r2SCAN gives Se substituting for P in KTiPBr2 [P-6m2] (1 in 7) an energy of substitution of -1.53 eV. MACE-MPA-0 (machine-learned potential) predicts that Zr_Ti in rhombohedral TiSiC2 [#160] (ε_biaxial = -1%, strain plane (0001) in the ordered-cell basis, doping level 1/16) has an energy of substitution of 0.55 eV.